First-principles data

Compound, System, Theory, Remark, C_Q(¹¹⁵In) [MHz], η (EFG)
amorphous InGaZnO4, "In atom (bonded to 5 O; to 6 O without the defect; 2.33 Å from the defect) at an O vacancy (charge +2; the missing O was bonded to 2 In and 1 Zn; nearest metals Zn at 2.0 Å, In at 2.1 Å, In at 2.3 Å, Zn at 2.7 Å and Zn at 3.1 Å)", DFT (r2SCAN), "such values missed their lab check, which had only other elements; a learned potential made the glass", -260, 0.42